{"formula": "InMg2SbN4", "sg": "Pc", "xc": "HSE06", "theoretical minimum direct band gap [eV]": 2.34}
{"formula": "MnNiLiO4", "sg": "Imma", "xc": "HSE06", "theoretical minimum direct band gap [eV]": 2.55, "crystal density [g/cc]": 4.64, "E_compound − E_competing phases [meV per atom]": 32}
{"formula": "Cu2AgPS4", "sg": "Pmn21", "xc": "HSE06", "theoretical minimum direct band gap [eV]": 2.62}
{"formula": "Li2SrI4", "sg": "C2/m", "xc": "HSE06", "theoretical minimum direct band gap [eV]": 5.08, "bandgap calculated with spin–orbit coupling (SOC) [eV]": 4.76}
{"formula": "Cu3PO4", "sg": "C2/m", "case": "no spin", "xc": "r2SCANh", "theoretical minimum direct band gap [eV]": 1.83, "crystal density [g/cc]": 5.28}
{"formula": "wurtzite-derived Mg2PN3", "xc": "HSE06", "theoretical minimum direct band gap [eV]": 5.78}
{"formula": "podlesnoite (BaCa2C2O6F2)", "xc": "HSE06", "theoretical minimum direct band gap [eV]": 6.83, "bandgap calculated with spin–orbit coupling (SOC) [eV]": 6.76}
{"formula": "TiSb3C8N8H20F24", "sg": "P1", "xc": "HSE06", "theoretical minimum direct band gap [eV]": 2.90}